compound; space group; functional; remark; result
YPdRuO5; Pbam; r2SCAN; -; "maximum local moment m_max 1.11 μ_B; saturation magnetization 0.00 T; Fermi-level spin polarization magnitude 0.00 %"
GdAsO3; Cm, no. 8; r2SCAN; the magnetic order is undecided; "maximum local moment m_max 6.86 μ_B; saturation magnetization 0.36 T; E(lowest non-FM order) − E(FM) -2 meV per magnetic atom"